DFT results

Formula & Symmetry & Case & Functional & Remark & Result \\
\hline
bare Cu(111) slab & - & F atom (bonded to Nb; F-Nb 1.84 Å) of intact adsorbed NbF5, coverage 1.14 per nm² & PBEsol ΔSCF on r2SCAN+rVV10 geometries & not checked against measurements; a charge-transfer final state, so the main line may lie higher & core-level F 1s binding-energy shift (relative to F bonded to Nb in gaseous NbF5, a mean over 5 such atoms, after adding the adsorbate-free surface's work function) -2.60 eV \\
gas-phase reaction Ru(C2H5)Cp(CO)2 + Si(NH2)(OSiH3)3 → Ru(NHSi(OSiH3)3)Cp(CO)2 + C2H6 & - & second reactant: a molecular model of an amino group on oxide; surface modeled: silicon oxynitride & ωB97M-V//ωB97X-D3(BJ) & not checked against measurements & transition-state enthalpy at 298 K (relative to the separated reactants, singlet path, step 1 of 3) 195.2 kJ/mol \\
NTa & P-62m & molybdenum atom occupying a tantalum lattice site (Mo_Ta), the lowest of the inequivalent sites & optB86b-vdW on r2SCAN geometries & not checked against measurements; may not be converged with the cell's size & solution energy (against bulk Mo and bulk Ta) 1.66 eV \\
Al2Pt & Fm-3m & bound O–vacancy pair, with the vacancy on the Al site, & PBEsol on rescaled r2SCAN geometries & not checked against measurements; the lowest interstitial has a host atom off its site, which may take a high barrier to reach; in the undisturbed crystal it would dissolve less, bind to vacancies more strongly and perhaps move faster & log10 of the vacancies per host atom needed to trap half of the O (100 °C) -4.9; log10 of the vacancies per host atom needed to trap half of the O (400 °C) -2.6; log10 of the vacancies per host atom needed to trap half of the O (800 °C) -1.5 \\
intermediate that forms when the F⁻ ion cleaves the Ge–Si bond of an aqueous GeH2(SiH3)-SiH3 cluster representing SiGe & - & 2 further explicit waters, etchant at 1 mol/L, direct path with no adduct; at this point: with the bond broken and a new group on the center & ωB97M-V/SMD//B3LYP-D4 & - & intrinsic atomic orbital charge on the central Ge 0.69 e; intrinsic atomic orbital charge on the leaving Si -0.30 e \\
gas-phase dissociation CoCp(CO)(OH2) → CoCp(CO) + H2O & - & - & B2GP-PLYP-D3(BJ)//ωB97X-D3(BJ) & not checked against measurements; a ground state's spin is unsure; spin-contaminated & bond dissociation energy at 0 K -0.32 eV \\
4H-SiC (P63mc) doped with manganese to 3.0×10²¹ cm⁻³ (6.25% of the silicon sites) & - & periodic array of neutral dopants, site beside 4 C (quasi-cubic), at the undoped r2SCAN lattice, site symmetry 3m, no spin-orbit coupling & LAK on r2SCAN geometries & not checked against measurements; another form is close in energy, and other methods may prefer it; one dopant per cell can't show mixed charge states & number of free carriers per dopant in the host's bands 0.00 \\
bare cobalt (0001) substrate & - & band of the C-C stretch of CH3 bonded to C (mixed with the rock of CH3 bonded to C; skeletal bend at S bonded to C and three Co; one mode per cell) at the reacting site after the step EtSH → SEt* + H* (EtSH dissociates at a bond to H), 0.8 nm² cell & r2SCAN+rVV10 & the product may have lower forms & share of the named motion in the band 61 % \\
(101)-oriented alpha-cristobalite SiO2 with 4.9 Q3 Si-OH surface sites per nm² & - & band of the bend of CH bonded to two C and Hf (the 7th highest in wavenumber of 7 such; 2 modes per cell) at the reacting site after the step O-H* + Hf(MeCp)2Me(OMe) → O-Hf(MeCp)Me(OMe)* + MeCpH, 1.6 nm² cell & PBEsol & not checked against measurements; the product may have lower forms; rough, from few k-points & infrared intensity (per cell, summed over both in-plane directions) 59 km/mol \\
bare α-Al2O3(0001) & - & N atom (in C6H18N3Zr; bonded to 2 C and Zr) of reacted ZrCp(NMe2)3 (split into C6H18N3Zr (on Al and O) and C5H5 (on Al)), coverage 0.73 per nm² & PBEsol ΔSCF on r2SCAN+rVV10 geometries & not checked against measurements; other products may be lower & core-level N 1s binding-energy shift (relative to N bonded to 2 C and Zr in gaseous ZrCp(NMe2)3, a mean over 3 such atoms) 0.16 eV \\
As-substituted diamond (Fd-3m, As/(As+C) = 1.56%, As content 2.8×10²¹ cm⁻³) & - & periodic array of neutral dopants, at the undoped r2SCAN lattice, no spin-orbit coupling & r2SCAN & not checked against measurements & number of free electrons per dopant 1 \\
O vacancy filled by one H in amorphous In-Ga-Sn oxide, In:Ga:Sn atomic ratio 1:1:1 & - & - & HISS & a learned potential made the glass; not checked against measurements & standard deviation over sites of the reaction energy per H of filling the vacancy from H2 gas (charge 0 when empty and +1 when filled, Fermi level at the conduction band minimum) 0.64 eV; standard deviation over sites of the reaction energy per H of filling the vacancy from H2 gas (charge +2 when empty and +1 when filled, Fermi level at the conduction band minimum) 0.31 eV \\
amorphous In-Ga oxide (In:Ga = 2:1) & - & Ga atom (neighbours O at 1.86, 1.90, 1.94, 2.07 and 2.08 Å; nearest metal Ga at 3.15 Å), defect-free, quenched sample 4 & r2SCAN ΔSCF & not checked against measurements; a learned potential made the glass & core-level Ga 2p binding-energy shift (relative to its element's mean in the defect-free film) 0.44 eV \\
Al3Pd2 & P-3m1 & freestanding 0.44 nm thick membrane with (10-10) surface orientation, made, 4 atomic layers, both faces Al-terminated & r2SCAN & - & density of states at the Fermi level 0.382 states/(eV atom) \\
HBr on an AlN(0001) slab with 75% as many F as top Al atoms & - & coverage 1.00 per nm², reacted: split into Br (on Al) and H (on F), 1 Br-H bond opened & RPBE-D3//r2SCAN+rVV10 & not checked against measurements; the slab has an unscreened polarization field; other products may be lower & reactive adsorption energy from the gas (negative if exothermic) -1.20 eV \\
Cl_ad on the Si-terminated NbSi2(10-12) slab already bearing 7.8 CH3O adsorbates per nm² & - & 1.53 nm² cell & RPBE//rev-vdW-DF2 & the same calculation in rev-vdW-DF2 missed its lab check on clean surfaces; the surface itself rearranges; the layer rearranges into a higher form than its reference, and a lower one may exist & adsorption energy (negative if bound) -2.19 eV; change in adsorption energy from the clean surface (positive if weaker) 1.03 eV \\